DFT results

columbite-(Mn) (MnNb2O6) by HSE06, on the structure from r2SCAN+U => electronic permittivity 4.83
breyite (CaSiO3) [No. 2] by DD-RSH-CAM => theoretical band gap 8.9 eV